DFT results

HSEsol run on Zr2S (space group P63/mmc, no. 194) finished: volume per atom = 19.7 Å3/atom